Calculated properties

r²SCAN+rVV10 gives Ba2NF (R-3m) a formation energy of -2.0 eV per atom.
r²SCAN gives the (02-3) surface of Y8Sc7SbO24 (P-1) a surface energy of 1.1 J/m².
learned potential, on a structure that it relaxed and DFT didn't gives the (111) surface of MnFeB2 (Amm2) (slab: large) an adsorption energy of F by a learned potential, on a structure that it relaxed and DFT didn't of -0.537 eV.
r²SCAN predicts that Gd2SnSe5 (Pbam) has a shear modulus of 37 GPa and a Young's modulus of 94 GPa.